First-principles data

K2ZrTiO6 [Cm], under uniaxial strain of -0.8% in the [100] direction | r2SCAN | theoretical smallest direct gap: 2.848 eV
CaCoF5 [C2/m], -3% biaxial strain in the (001) plane | PBEsol (remark: doubtful: the gap is so narrow that the bands may be crossed or inverted) | theoretical smallest direct gap: 0.129 eV
Cd2BiSbO6 [R-3] | GW (G0W0@r2SCAN) | theoretical smallest direct gap: 3.189 eV | median energy of the optical transitions: 7.893 eV
C2H12Ga2N2 [P21/c], under +1.5% shear between [001] and [010] | DD-r2SCANH | theoretical smallest direct gap: 7.864 eV